Calculated properties

cubic perovskite CaSnO₃, under 4 GPa pressure | GW (G₀W₀@PBE) | theoretical minimum direct energy gap: 4.862 eV
WSnTe₄ [P3m1] | rVV10 | formation energy from the elements: 0.16 eV/atom
TiAu [Pm-3m], constrained to the TiZn lattice | MACE-MPA-0 (machine-learned potential) | elastic stiffness constant C11: 210.0 GPa | elastic stiffness constant C12: 223.2 GPa | elastic stiffness constant C44: 119.2 GPa
SrAg₂ZrSn₂ [R3m] | TPSS (remark: doubtful: it includes the strain energy of another functional's geometry) | formation energy from the elements: -0.28 eV/atom